Simulation summary

CrV2MoN4 [P-3m1], P-3m1 order with 9% unlike pairs / AM05 (remark: doubtful: it includes the strain energy of another functional's geometry) / relative energy taking the P3m1 atomic ordering with 9% unlike-species pairs as zero -0.528 meV atom⁻¹